| compound | symmetry | case | functional | remark | result |
|---|---|---|---|---|---|
| AgCo4Ni3 | P3m1, #156 | -2.25% equibiaxial strain in (0001) | HSEsol | doubtful: the cells may be in different spin or electronic states, so their differences needn't come from the stated change | N(E) within ~0.2 eV of EF 0.293 states/eV per atom; spin polarisation of the electronic states near the Fermi level -30.24 %; largest single-site spin moment (m_max) 2.119 μ_B |
| Ti3In | P4/mmm, #123 | - | HISS | doubtful | ⟨vF⟩ 4.466 10⁵ m/s |
| HgAl2Po4 | I-4, #82 | +3% equibiaxial strain in (001) | DFT-PBEsol | - | cell volume per atom 35 Å³ per atom |
| MgCd2Te3 | Cc, #9 | under uniaxial strain of +1% in the [010] direction | DFT-PBEsol | - | cell volume per atom 34 Å³ per atom |
| Mg2TlAl2 | P2/m, #10 | - | DFT-PBEsol | without LO-TO splitting | highest phonon wavenumber at q = 0 (without LO–TO splitting) 347 cm⁻¹ |
| Sc4Ru2NiGa | R-3m | - | DFT (r2SCAN) | - | lattice parameter a 4.553 Å; c-axis length 22.36 Å; mass per unit volume 6.335 g cm⁻³; ⟨dNN⟩ 2.743 Å |
| CsGaSe3 | Cc | - | DFT (r2SCAN) | - | directional harmonic mean hole mass ⟨1/mh*⟩⁻¹ 1.514 mₑ |
| PbNb6S16 | Amm2, #38 | - | r2SCAN+SOC | - | N(E) within ~0.4 eV of EF 0.296 states/eV per atom |
| Ca2GeO4 | I4/mmm, #139 | at a pressure of 16 GPa | mTASK | - | directional harmonic mean hole mass ⟨1/mh*⟩⁻¹ 1.276 mₑ |
| CdSnSe | R3m, #160 | - | optB86b-vdW | - | calculated energy gap 0.0 eV |
| KIrSe2 | P-3m1, #164 | - | hybrid DFT (HSE06) | - | B0 65 GPa |
| W2IrRh3Al2 | Fmm2, #42 | - | OFR2 | - | calculated energy gap 0.0 eV |
| InAlTe2 | I4/mcm | - | PET-OMAD-S (machine-learned potential) | - | B0 26 GPa |
| A15 Mo3Pt | Pm-3n | - | DFT-PBEsol | - | formation energy from the elements -0.1 eV per atom |
| CaPdGa | P21/c, #14 | +3% equibiaxial strain in (100) | PET-OMat-S (machine-learned potential) | - | cell volume per atom 22 Å³ per atom |
| Mo3TaC2N2 | R-3m, #166 | - | DFT (r2SCAN) | - | cell volume per atom 11 Å³ per atom |
| InGeP | P3m1, #156 | - | hybrid DFT (HSE06) | doubtful: it includes the strain energy of another functional's geometry | formation energy from the elements -0.2 eV per atom |
| Co2PdSiO4 | Fmm2, #42 | - | DFT (r2SCAN) | - | formation energy from the elements -1.5 eV per atom |
| V3AlN2 | P63/mmc, #194 | - | SevenNet-l3i5 (machine-learned potential) | - | arithmetic mean of the Voigt and Reuss shear moduli 45.01 GPa; E_Hill 124.8 GPa; elastic stiffness coefficient c11 227.3 GPa; elastic stiffness coefficient c12 152.4 GPa; elastic stiffness coefficient c13 160.2 GPa; elastic stiffness coefficient c33 246.9 GPa |
| C4H4O2 | P21, #4 | at a pressure of 2 GPa | r2SCAN+D3(BJ) | doubtful: two programs disagree under rVV10 | directional harmonic mean hole mass ⟨1/mh*⟩⁻¹ 2.818 mₑ |
| Hf4AuHgC2 | P-6m2 | - | DFT (r2SCAN) | - | formation energy from the elements -0.8 eV per atom |
| ordered Ga0.2Al0.8P0.4As0.6 | I-4m2, #119 | - | DFT-PBEsol | - | elastic stiffness coefficient c13 57.73 GPa; elastic stiffness coefficient c33 116.4 GPa; elastic stiffness coefficient c44 54.81 GPa; Poisson's ratio (Voigt–Reuss–Hill average) 0.266; calculated Vickers hardness (empirical relation) 6.463 GPa; longitudinal sound velocity vl (polycrystalline) 6.170 km s⁻¹ |
| LaP2 | Fm-3m | - | DFT-PBEsol | - | N(E) within ~0.2 eV of EF 0.985 states/eV per atom; ⟨vF⟩ 5.544 10⁵ m/s |
| ScMn2Al5 | I4/mmm | +1.6% biaxial strain in the (001) plane | DFT-PBEsol | - | N(E) within ~0.4 eV of EF 0.488 states/eV per atom; largest single-site spin moment (m_max) 2.226 μ_B; energy relative to the unstrained structure 5.926 meV/atom; mean biaxial stress (tension positive) 3.767 GPa |